At the GGA-PBE level, AlGa3P4 (#8) (+1.5% (001) biaxial strain) shows a hole effective mass mh* harmonically averaged over directions of 0.263 m_e, an elastic strain energy of 4.368 meV atom⁻¹ and a direction-averaged in-plane stress σip (positive for tension) of 2.196 GPa. At the GGA-PBEsol level, ZnSiN2 (#166) shows a hole effective mass mh* harmonically averaged over directions of 0.667 m_e, a polycrystalline shear modulus in the Voigt-Reuss-Hill approximation of 126.8 GPa, a polycrystalline Young's modulus (Hill) of 325.5 GPa, an elastic tensor component C11 of 544.1 GPa and an elastic tensor component C12 of 132.0 GPa.